With GGA-PBE, we obtain for La2Mn3Ir3Ge4 (space group P2/m) a DOS within ~0.4 eV of EF of 0.586 states/eV per atom, a spin polarization around the Fermi energy of -36.30 % and a maximum local spin moment of 3.018 Bohr magnetons.

Calculations on orthorhombic WTe2 with GGA-PBE yield a DOS within ~0.4 eV of EF of 0.290 states/eV per atom.

Calculations on a P substitutional on N (next to 3 Hf and 3 Nb) in rhombohedral NbZr2Hf2N5 (space group R3m) (site fraction 1/20) with AM05 yield a DOS within ~0.4 eV of EF of 0.323 states/eV per atom.

With r²SCAN, we obtain for a Zr substitutional on Ti in orthorhombic TiHf3C4 (space group Cmmm) (site fraction 1/4) a DOS within ~0.4 eV of EF of 0.128 states/eV per atom.